Simulation summary

formula & case & theory & K–As nearest-neighbour bond length for charge +1 [Å] & off-center displacement of K (charge state +1) [Å] & K–As nearest-neighbour bond length for charge 0 [Å] & off-center displacement of K (charge state 0) [Å] & K–As nearest-neighbour bond length for charge -1 [Å] & off-center displacement of K (charge state -1) [Å] \\
\hline
luzonite-type Ga0.75Al0.25As & K substituting for Al (K(Al)), an ordered alloy & DFT-HSE06 & 2.93 & 1.18 & 2.84 & 0.95 & 2.78 & 0.80 \\